{"formula": "(V_O + H) near the interface of polar-oriented GaN with overlying SiO2", "case": "amorphous SiO2 on GaN(0001) (Ga face), interface no. 1, 1.2 Å from the interface into the SiO2", "xc": "r²SCAN", "remark": "one site in one model; the passivant doesn't stay bonded at the defect; includes a wider rearrangement of the stack; not checked against measurements", "binding energy (positive if bound) relative to interstitial H 3.9 Å into the amorphous SiO2 (Fermi level at the VBM of GaN) [eV]": -1.06}